First-principles data

Task: estimate the LAK on r2SCAN geometries result for an O atom (bonded to 1 In and 3 Zn; 3.86 Å from the defect) at interstitial H (charge -1; as a hydroxyl; nearest metals Zn at 2.4 Å, In at 2.5 Å, Zn at 2.5 Å, Zn at 2.9 Å and Ga at 3.1 Å) in amorphous InGaZnO4 of low density (4.75 g/cm³) (remark: such values missed their lab check; a learned potential made the glass; metals trap two of the electrons, and in HSE06 such forms are almost never as stable as charge +1).
Answer: ¹⁷O NMR quadrupolar coupling parameter C_Q -3.38 MHz